{"formula": "ordered Hf₀.₅Zr₀.₅BiBr", "case": "2D sheet", "xc": "MS2", "work function φ [eV]": 4.3}
{"formula": "B₂NSb", "sg": "P-6m2, no. 187", "xc": "rev-vdW-DF2", "atomic volume [Å3/atom]": 15}
{"formula": "1T-zirconium diselenide", "sg": "P-3m1, no. 164", "case": "with the lattice vectors of SnSe₂", "xc": "vdW-DF-cx", "elastic stiffness coefficient c33 [GPa]": 43.96, "elastic stiffness coefficient c44 [GPa]": 14.29, "Hill-averaged Poisson ratio": 0.202}
{"formula": "indium monosulfide", "case": "2D sheet, uniaxial ε = +1.2% along the shortest lattice translation", "xc": "HSE06", "ionisation energy [eV]": 6.9}
{"formula": "ruthenium", "case": "biaxially strained by -1% in the (0001) plane", "xc": "PBEsol", "remark": "doubtful", "E(ε) − E(0) [meV/atom]": 6.638}
{"formula": "GaCrS₂I₂", "sg": "Pmm2, no. 25", "xc": "rev-vdW-DF2", "net spin moment [Bohr magnetons per atom]": 0.5}
{"formula": "Bi2SeTe2", "case": "sheet", "xc": "PBE", "wavenumber of the lowest-lying optical phonon at the Brillouin zone centre (negative if imaginary) [cm-1]": 34.31}
{"formula": "molybdenum disilicide", "sg": "Fm-3m, no. 225", "xc": "PET-MAD-S 1.6 (machine-learned potential)", "structural energy difference relative to the P6222 form [meV/atom]": 821.5}